Simulation summary

Ag-doped Ru(0001) with 0.25 ML Ag substituted in the surface layer was studied in GGA-PBEsol (remark: the added element's arrangement is assumed), where its work function equals 5.09 eV.
Within rev-vdW-DF2, the (10-10) surface of Ti5Si3 (P63/mcm) (outer planes as cut: Ti2Si2/Ti2/Ti2/Si2 at depths of 0.0/1.6/2.2/2.5 Å) (remark: not checked against measurements) is found to have a work function of 4.11 eV. In the lab, Ti5Si3 (P63/mcm) shows a work function of 3.71 eV.